[HSEsol] Sr2NiWO6 [I4/m], +2% uniaxial strain along [001]: net magnetization = 0.20 μB/atom
[r2SCAN meta-GGA] Mn2Fe2Co3 [R3m, No. 160]: net magnetization = 2.68 μB/atom
[v2-sregTM] VMnIrRh [Pmmm, No. 47], +1.5% (001) biaxial strain (remark: doubtful): net magnetization = 0.41 μB/atom
[HISS] MnCo2Ga3 [P4/mmm]: net magnetization = 1.26 μB/atom
[DFT (PBEsol)] AgCu4CoSn2 [Pmm2, No. 25], -2% (010) biaxial strain (remark: doubtful): net magnetization = 0.07 μB/atom
[r2SCAN meta-GGA] Mn2Pd4InP [R-3m, No. 166]: net magnetization = 1.12 μB/atom
[r2SCAN meta-GGA] Ir7Mn2 [P-31m, No. 162] (remark: not the ground state): net magnetization = 0.67 μB/atom
[AM05] CoNiPt2 [P-6m2, No. 187]: net magnetization = 0.82 μB/atom